{"formula": "AgBiOSe", "sg": "P4/nmm", "case": "+3% biaxial strain in the (110) plane, other dimensions held", "xc": "DFT (LDA)", "energy relative to the unstrained structure [meV per atom]": 18.69, "mean in-plane stress σ_∥ (positive = tensile) [GPa]": 5.030}
{"formula": "ZrGeO4", "sg": "I41/a", "case": "+0.8% biaxial strain in the (100) plane", "xc": "PET-OMAD-S (machine-learned potential)", "energy relative to the unstrained structure [meV per atom]": 1.479, "mean in-plane stress σ_∥ (positive = tensile) [GPa]": 2.799}
{"formula": "monoclinic Ge7Si", "sg": "No. 8", "case": "+6.75% shear strain between [100] and [010]", "xc": "DFT (LDA)", "energy relative to the unstrained structure [meV per atom]": 13.40, "shear component of the stress tensor [GPa]": 2.869}
{"formula": "hexagonal ZrAgAl", "sg": "No. 187", "case": "+1.5% uniaxial strain along [0001], other dimensions held", "xc": "MACE-MPA-0 (machine-learned potential)", "energy relative to the unstrained structure [meV per atom]": 1.520, "uniaxial tensile stress (negative in compression) [GPa]": 1.698}
{"formula": "rhombohedral ZnSiAs2", "sg": "No. 160", "case": "+2% biaxial strain in the (11-20) plane", "xc": "PET-MAD-S 1.6 (machine-learned potential)", "energy relative to the unstrained structure [meV per atom]": 6.955, "mean in-plane stress σ_∥ (positive = tensile) [GPa]": 2.460}
{"formula": "monoclinic InSbS3", "sg": "No. 12", "case": "-0.5% biaxial strain in the (100) plane", "xc": "r²SCAN+D3(BJ)", "energy relative to the unstrained structure [meV per atom]": 0.420, "mean in-plane stress σ_∥ (positive = tensile) [GPa]": -0.563}
{"formula": "ScRhAu2", "sg": "P4/mmm", "case": "-3% uniaxial strain along [110]", "xc": "MS2", "remark": "doubtful", "energy relative to the unstrained structure [meV per atom]": 9.772}
{"formula": "laitakarite (Bi4Se3)", "case": "+2% biaxial strain in the (0001) plane", "xc": "SevenNet-0+D3(BJ) (machine-learned potential)", "energy relative to the unstrained structure [meV per atom]": 2.535, "mean in-plane stress σ_∥ (positive = tensile) [GPa]": 0.694}
{"formula": "rhombohedral Ga3AlN4", "sg": "No. 160", "case": "-1.6% uniaxial strain along [11-20]", "xc": "PET-OMat-S (machine-learned potential)", "energy relative to the unstrained structure [meV per atom]": 2.665, "uniaxial tensile stress (negative in compression) [GPa]": -4.732}
{"formula": "monoclinic AgNCO", "sg": "No. 11", "case": "-4.5% uniaxial strain along [100], other dimensions held", "xc": "r²SCAN+D3(BJ)-ATM", "energy relative to the unstrained structure [meV per atom]": 3.402, "uniaxial tensile stress (negative in compression) [GPa]": -1.861}
{"formula": "orthorhombic Al3Ni2", "sg": "No. 71", "case": "-1% biaxial strain in the (100) plane", "xc": "PET-MAD-S 1.6 (machine-learned potential)", "energy relative to the unstrained structure [meV per atom]": 1.765, "mean in-plane stress σ_∥ (positive = tensile) [GPa]": -2.275}
{"formula": "monoclinic Zn6S5Te", "sg": "No. 8", "case": "+2% uniaxial strain along [010], other dimensions held", "xc": "PET-OMat-S (machine-learned potential)", "energy relative to the unstrained structure [meV per atom]": 2.845, "uniaxial tensile stress (negative in compression) [GPa]": 2.083}